Calculated properties

According to PBEsol ΔSCF on r²SCAN+rVV10 geometries, a C atom (in C4H12N2Ti; bonded to 3 H and N; one of 4 alike) of the adsorbed product of the step Ti(NMe2)3* → Ti(NMe2)2* + NMe2* (earlier: Ti(NMe2)4 dissociates at its bond to NMe2) on bare Ir(111) (coverage 0.98 per nm²) (remark: not checked against measurements; the product may have lower forms) has a core-level C 1s binding-energy shift (relative to C bonded to 3 H and N in gaseous Ti(NMe2)4, a mean over 8 such atoms, after adding the adsorbate-free surface's work function) of 0.09 eV.